| Formula | Case | Functional | Remark | ⁷¹Ga QCC (C_Q) [MHz] |
|---|---|---|---|---|
| amorphous phase of InGaZnO4 (270 K/ps quench) | Ga atom (bonded to 4 O; 3.72 Å from the defect) at interstitial H (charge -1; as H on metal; nearest metals In at 1.8 Å, Zn at 2.1 Å, In at 2.8 Å, Ga at 3.1 Å and Zn at 3.3 Å) | LAK on r2SCAN geometries | such values missed their lab check; a learned potential made the glass; usually not the lowest form at this charge; includes a lasting rearrangement of the glass | 17.5 |